DFT results

| Compound | Space group | Case | Method | Result |
|---|---|---|---|---|
| Sc3GaO | Pm-3m | - | r2SCAN+rVV10 | N(E) within ~0.2 eV of EF 0.580 states/eV per atom |
| 2H-NbS2 | P63/mmc | - | r2SCAN+D3(BJ) | N(E) within ~0.2 eV of EF 0.888 states/eV per atom |
| Rh2Ni3 | Immm | -1.5% biaxial strain in the (100) plane | PBEsol | N(E) within ~0.2 eV of EF 1.847 states/eV per atom; highest spin magnetic moment among all atomic sites 0.000 μ_B; energy relative to the unstrained structure 5.016 meV per atom; spin polarization P close to the Fermi level -4.12 % |
| IrAlCu2 | P4mm | - | r2SCAN | N(E) within ~0.2 eV of EF 0.283 states/eV per atom; average electron speed at the Fermi level 6.509 10⁵ m/s; Drude ħω_p (rms average over x, y and z) 5.293 eV; basal-plane Drude plasma energy ħω_p 5.911 eV; unscreened plasma frequency along c 3.764 eV; directionally averaged resistivity–mean free path product 13.10 10⁻¹⁶ Ω m² |